Calculated properties

GaPt6Ta (space group P4/mmm), neutral platinum vacancy (next to 4 Ga and 8 Pt), 32-atom cell, from the pure elements; DFT (r2SCAN); defect formation energy 1.2 eV
ordered Ga0.5Al0.5P0.75Sb0.25 (space group C2), neutral phosphorus-on-aluminum antisite, 32-atom cell, from the pure elements; DFT (PBEsol); defect formation energy 2.4 eV
cesium cadmium tribromide (CsCdBr3) (space group P63/mmc), neutral cadmium vacancy, 30-atom cell, from the pure elements; DFT (PBEsol) (remark: doubtful); defect formation energy 4.2 eV
GST-124 (GeSb2Te4) (space group Pbam), neutral antimony-on-germanium antisite, 28-atom cell, from the pure elements; PET-OMAD-S (machine-learned potential) (remark: doubtful: it includes the strain energy of another functional's geometry); defect formation energy 0.0 eV
PbSnSSe (space group Cm), neutral Se vacancy (site 2 of 2), 36-atom cell, from the pure elements; r2SCAN+rVV10+SOC (remark: doubtful: it includes the strain energy of another functional's geometry); defect formation energy 2.0 eV
Ca6Pt5Au (space group Immm), neutral Ca vacancy (next to 2 Au, 6 Ca and 6 Pt), 24-atom cell, from the pure elements; DFT (r2SCAN); defect formation energy 2.5 eV
ordered Cd0.25Zn0.75S0.25Te0.75 (space group Pm), neutral zinc vacancy (site 3 of 3), 32-atom cell, from the pure elements; hybrid DFT (HSE06) (remark: doubtful: it includes the strain energy of another functional's geometry); defect formation energy 3.5 eV
ScZr4In5 (space group P4/mmm), neutral C interstitial, 40-atom cell, from the pure elements; DFT (PBEsol) (remark: doubtful); defect formation energy 0.2 eV
CrRh8 (space group I4/mmm), neutral Cr-on-Rh antisite (next to 2 Cr and 10 Rh), 27-atom cell, Rh-rich; DFT (LDA) (remark: doubtful: it includes the strain energy of another functional's geometry); defect formation energy 0.6 eV
Y2LuScO6 (space group P-6m2), neutral O vacancy (next to 3 Sc), 30-atom cell, from the pure elements; hybrid DFT (HSE06) (remark: doubtful: it includes the strain energy of another functional's geometry); defect formation energy 6.3 eV
Ni8Zn3Zr (space group P3m1), neutral zirconium-on-nickel antisite (site 2 of 4), 36-atom cell, from the pure elements; DFT (r2SCAN); defect formation energy -0.6 eV
AgBaMg (space group P4/nmm), neutral magnesium vacancy, 24-atom cell, from the pure elements; DFT (LDA) (remark: doubtful: it includes the strain energy of another functional's geometry); defect formation energy 1.6 eV